Calculated properties

- PtPdNiSi3 (space group Pm, #6): r2SCAN+rVV10 density of states within about 0.4 eV of the Fermi level 0.253 states/eV per atom
- TiRu4NiAl2 (space group R-3m, #166): HSE06 hybrid DFT density of states within about 0.2 eV of the Fermi level 0.348 states/eV per atom
- SrLaAgSe3 (space group C2/m, #12): HSE06 hybrid DFT formation energy -1.75 eV/atom
- Al3SiCP2N (space group Pm, #6), Pm order with 62% unlike pairs: MACE-MPA-0 (machine-learned potential) volume 14.7 Å³/atom
- Fe3Ge2 (space group R-3m, #166), spins up-up-down: DFT-LDA net magnetic moment 0.03 μB/atom; vs measured: Fe1.5Ge (alloy, Ni2In type, P63/mmc): saturation moment per atom = 0.84 μB
- Au2HgSiSSe3 (space group Cm, #8): DFT (PBEsol) mean distance from the Au site to its 4 nearest neighbours 2.637 Å
- VNi3Se4 (space group P-42m, #111), -1% biaxial strain in the (001) plane: r2SCAN meta-GGA lattice constant a 5.258 Å, lattice constant c 5.470 Å, density 5.962 g/cm³, mean distance to the nearest neighbour 2.337 Å, shortest distance from Se to its first shell of neighbours 2.330 Å, longest distance from Se to its first shell of neighbours 2.380 Å
- ZrO2 (space group P42/nmc), +2.25% shear strain between [001] and [110]: MS1 (remark: doubtful) hole mass (harmonic mean over directions) 1.520 m_e
- Ge2S3H2 (space group R-3), +1.5% biaxial strain in the (0001) plane: MN12-SX computed smallest direct gap 3.345 eV
- InGa3PSb3 (space group Amm2, #38), +1.5% biaxial strain in the (100) plane: TASK onset of strong absorption (10 per μm) 1.886 eV, reflectance at 589 nm 36.66 %, refractive index at 589 nm 3.877, refractive index at 193 nm 1.271, extinction coefficient at 193 nm 2.461
- Zr3Se5Te (space group R3): HSE03 computed smallest direct gap 1.335 eV
- RbNaMgCdBi2 (space group Pmm2, #25): DFT (PBEsol) volume 33.0 Å³/atom